| Crystal | System | Functional | Remark | Result |
|---|---|---|---|---|
| rearranged fluorinated (10-10)-oriented wurtzite ZnO surface with F, after adsorption of 6.0 × 10¹⁴ HF molecules/cm² | removal of one surface atom as H2O(g), periodic surface cell, 1.34 nm² in area | HSE06//r2SCAN+rVV10 | not checked against measurements; a rebuilt layer, which a real surface needn't reach; an upper bound | E_removal (easiest site found, any ligands from the surface) 1.93 eV |
| clean Si(100)-p(2×2) with buckled dimers | N atom (in C2H6N; bonded to 2 C, and to Si of the surface) of reacted Ta(NMe2)5 (split into C6H18N3Ta (on Si) and 2 × C2H6N (on Si)), surface coverage 0.85 nm⁻² | r2SCAN ΔSCF on r2SCAN+rVV10 geometries | its lab check passed, but had no case like this; other products may be lower | E_B(N 1s) (adsorbate-free surface E_vac = 0, calibrated to one experimental line) 403.43 eV |
| oxygen vacancy after NH addition in the near-interface region of an all-amorphous SiO2-on-InGaZnO4 stack (model #2) | z = 1.3 Å into amorphous InGaZnO4, with z = 0 at interface 2 | HSE06 | one site in one model | integrated spin density in charge state 0 0.00 μ_B |
| gas-phase bond fission of WF3Cl2 yielding WF2Cl2 + F | - | r2SCAN-D4//ωB97X-D3(BJ) | not checked against measurements | ΔE_diss(0 K) 5.05 eV |
| dissociative electron attachment to gas-phase BCl2(NH3) producing BCl2⁻ and NH3 | - | r2SCAN-D4//ωB97X-D3(BJ) | not checked against measurements | thermodynamic energy threshold E_thr at 0 K 0.01 eV |
| gas-phase reaction Ir(MeCp)(CO)2 + NH3 → Ir(NH2)(CO)2 + MeCpH | - | transition-state theory on PBE0-D3(BJ) | not checked against measurements; the saddle lies below the separated products; the barrier from the reactants' complex may be much higher | log10 of the effective first-order rate constant in s⁻¹ for 100 Pa of coreactant at 200 °C -9.9; log10 of the effective first-order rate constant in s⁻¹ for 100 Pa of coreactant at 300 °C -7.8; log10 of the effective first-order rate constant in s⁻¹ for 100 Pa of coreactant at 400 °C -6.4 |
| bare W(110) surface | C atom (bonded to 3 H and C) of intact adsorbed EtCOOH, surface coverage 0.88 nm⁻² | RPBE ΔSCF on r2SCAN+rVV10 geometries | not checked against measurements | C 1s binding energy shift relative to C bonded to 3 H and C in gas-phase propionic acid, after adding the work function of the adsorbate-free surface -1.57 eV |
| gaseous OsI2 | name: osmium diiodide | ωB97M-V//ωB97X-D3(BJ) | not checked against measurements | adiabatic ionization energy (AIE) 8.90 eV; electron affinity (adiabatic) 2.88 eV |
| gas-phase dissociation iPrOH⁺ → CH3CH(CH2)OH⁺ (rearranged) + H | parent molecule: isopropanol | ωB97M-V//ωB97X-D3(BJ) | not checked against measurements | 0 K dissociation energy 0.15 eV |
| amorphous InZnO_x (In/Zn = 1/1) | O atom (bonded to 4 In at 2.16 to 2.35 Å), defect-free quenched configuration #4 | r2SCAN | such values missed their lab check; a learned potential made the glass | ¹⁷O quadrupolar coupling constant C_Q 1.82 MHz; EFG asymmetry parameter η 0.48 |
| gas-phase dissociative electron attachment e⁻ + InH2(tBu) → InH(tBu)⁻ + H | - | ωB97M-V//ωB97X-D3(BJ) | not checked against measurements | thermodynamic energy threshold E_thr at 0 K 1.58 eV |
| Lu-doped tetragonal (P42/nmc) Hf0.5Zr0.5O2 with Lu on 18.8% of cation sites and compensating vacancies on 4.69% of O sites | cell and ions relaxed to zero stress, single Hf13Zr13Lu6O61 SQS cell | PBEsol | the same calculation in r2SCAN+rVV10 missed its lab check; the tetragonal cell is distorted, and is tetragonal only on average; nearer to cubic than to tetragonal | ε_r^S (static, mean) 33.6; lowest principal low-frequency permittivity at constant strain, electronic plus ionic 29.5; intermediate principal static κ at fixed strain 31.1; highest principal static relative permittivity at constant strain 40.2 |